Computed values

r²SCAN ΔSCF on r²SCAN+rVV10 geometries gives a surface O atom (bonded to 2 Al, and to Al of the adsorbate; 0.3 Å below the adsorbate-free surface's top heavy atom) beside intact adsorbed AlCl3 on bare amorphous Al2O3 substrate (θ = 0.90 nm⁻²) (remark: its lab check passed, but had no case like this; one small patch, and a learned potential made the glass; partly dissociated, with a bond stretched by over 18%; a bond of the surface opens) an O 1s core ionization energy (relative to the vacuum level of the surface with no adsorbate, calibrated using one experimental peak) of 537.43 eV, an O 1s core-level shift with respect to the substrate line of 0.56 eV, an initial-state term of ΔEB(O 1s) relative to the substrate line of 0.58 eV and a final-state contribution to the O 1s core-level shift relative to the substrate peak of -0.02 eV.
PBEsol ΔSCF on r²SCAN+rVV10 geometries predicts that an O atom (in C4H12NO3Si; bonded to O and Si; accepting an H bond from O) of the adsorbed product of the step O-SiH2(NEt2)* + O3 → O-SiH(NEt2)(OOOH)* (earlier: SiH2(NEt2)2 binds at O-H and loses NEt2 as HNEt2) on α-cristobalite SiO2 (101) with silanol number αOH = 4.9 nm⁻² (single silanols) (θ = 0.61 nm⁻²) (remark: its lab check passed, but had no case like this; the product may have lower forms; less sure, as electrons probably drifted into a level that the hole pulls down) has an O 1s core ionization energy (relative to the vacuum level of the surface with no adsorbate, calibrated using one experimental peak) of 538.78 eV and an O 1s core-level shift with respect to the substrate line of 0.83 eV.
r²SCAN ΔSCF on r²SCAN+rVV10 geometries predicts that a surface O atom (bonded to Hf, and to Ti of the adsorbate; accepting an H bond from O; level with the adsorbate-free surface's top heavy atom) beside the adsorbed product of the step O-Ti(OiPr)3* + H2O → O-Ti(OH)(OiPr)2* + iPrOH (earlier: Ti(OiPr)4 binds at O-H and loses OiPr as iPrOH) on hydroxylated monoclinic HfO2(-111) surface (2.3 terminal OH/nm², 2.3 bridging OH/nm²) (θ = 0.76 nm⁻²) (remark: its lab check passed, but had no case like this; the product may have lower forms) has an O 1s core ionization energy (relative to the vacuum level of the surface with no adsorbate, calibrated using one experimental peak) of 535.17 eV, an O 1s core-level shift with respect to the substrate line of -0.04 eV, an initial-state term of ΔEB(O 1s) relative to the substrate line of 0.07 eV and a final-state contribution to the O 1s core-level shift relative to the substrate peak of -0.11 eV.